InMe3 adsorbed on GaN(10-10), with one F on each top Ga and one H on each top N (molecularly adsorbed at 1.01 per nm²) was studied in r2SCAN+rVV10 (remark: not checked against measurements; at best metastable, as a reacted form is lower in r2SCAN+rVV10), where its electronic adsorption energy ΔE_ads, exothermic negative equals -0.93 eV.
Within r2SCAN+rVV10//rev-vdW-DF2, (CH3)3CNH2 adsorbed on Ru(0001) with an Cl precoverage of 5.9 nm⁻² (slab area 1.02 × 10⁻¹⁴ cm² per cell) (remark: the same calculation in rev-vdW-DF2 missed its lab check on clean surfaces) is found to have an adsorbate binding energy (negative = attractive) of -1.49 eV and a change in adsorbate binding energy from the clean surface (positive = weakened, negative = strengthened) of 0.16 eV.
N2 on unpassivated, bare Pt(111) (molecularly adsorbed at 0.94 per nm²) was studied in rev-vdW-DF2 (remark: the same calculation in r2SCAN+rVV10 missed its lab check), where its electronic adsorption energy ΔE_ads, exothermic negative equals -0.28 eV.
Within rev-vdW-DF2//r2SCAN+rVV10, CoCp2 adsorbed on amorphous Al2O3 with 7.2 F per nm² (molecularly adsorbed at 0.90 per nm²) (remark: not checked against measurements; one small patch, and a learned potential made the glass; the surface is metastable, as it has a lower form) is found to have an electronic adsorption energy ΔE_ads, exothermic negative of -1.23 eV.